Calculated properties

Compound	Method	Remark	Result
tetragonal ZrO$_2$(001) grown on rhombohedral Cr$_2$O$_3$(0001)	r²SCAN+rVV10	-	work of interfacial separation 0.722 J/m^2; shortest distance across the interface 1.96 Å; interface dipole potential 0.723 eV
tetragonal PrOBr(001) grown on tetragonal Rb$_2$CaH$_4$(001)	r²SCAN+rVV10	-	work of interfacial separation 0.159 J/m^2; shortest distance across the interface 3.47 Å; interface dipole potential 0.250 eV
R-3m KLuS2(10-14) on Pmn21 Cu2ZnSiS4(010)	r²SCAN+rVV10	-	work of interfacial separation 0.449 J/m^2; shortest distance across the interface 2.19 Å; interface dipole potential -0.494 eV
Cmcm BaPd(010) on P42/mnm V8N(100)	r²SCAN+rVV10	-	work of interfacial separation 1.93 J/m^2; shortest distance across the interface 2.42 Å; contact potential difference Φ(BaPd) − Φ(V$_8$N) -2.72 eV
P63/mmc MoS2(0001) on P4/nmm BiOF(001)	r²SCAN+rVV10	-	work of interfacial separation 0.386 J/m^2; shortest distance across the interface 3.10 Å; interface dipole potential -0.0563 eV
orthorhombic SrHfO$_3$(001) grown on orthorhombic LaInO$_3$(100)	r²SCAN+rVV10	-	work of interfacial separation 2.92 J/m^2; shortest distance across the interface 2.08 Å; interface dipole potential -0.0174 eV
hexagonal WN(10$\bar{1}$0) grown on cubic BaS(100)	r²SCAN+rVV10	this method failed a lab check: work of separation	work of interfacial separation 0.806 J/m^2
orthorhombic ZnSiN$_2$(010) grown on cubic BN(100)	r²SCAN+rVV10	-	work of interfacial separation 4.53 J/m^2; shortest distance across the interface 1.41 Å; interface dipole potential 0.370 eV
Fm-3m LiH(100) on Amm2 BaTiO3(100)	r²SCAN+rVV10	-	work of interfacial separation 1.54 J/m^2; shortest distance across the interface 1.95 Å; interface dipole potential -0.416 eV
hexagonal Lu(0001) grown on hexagonal AlN(0001)A	r²SCAN+rVV10	this method failed a lab check: work of separation	work of interfacial separation 3.67 J/m^2
tetragonal NiF$_2$(101) grown on rhombohedral MgB$_9$N(0001)	r²SCAN+rVV10	-	work of interfacial separation 1.34 J/m^2; shortest distance across the interface 1.60 Å; interface dipole potential 1.28 eV
cubic Cr(100) grown on cubic LiH(100)	r²SCAN+rVV10	this method failed a lab check: work of separation	work of interfacial separation 0.843 J/m^2